## clean RuAl(110), surface Ru atom (bonded to H, 6 Al and 4 Ru; level with the adsorbate-free surface's top heavy atom; one of 2 alike) beside reacted Pt(MeCp)Me3 (split into C8H12Pt (on Al and Ru), CH3 (on Al and Ru) and H (on Ru)), coverage = 1.00/nm2
r²SCAN ΔSCF on r²SCAN+rVV10 geometries results
remark: its lab check passed, but had no case like this; other products may be lower
core-level Ru 3d5/2 binding-energy shift (relative to the substrate's own line): -0.11 eV
initial-state part of the Ru 3d5/2 shift (relative to the substrate's own line): -0.08 eV
final-state (screening) part of the Ru 3d5/2 shift (relative to the substrate's own line): -0.03 eV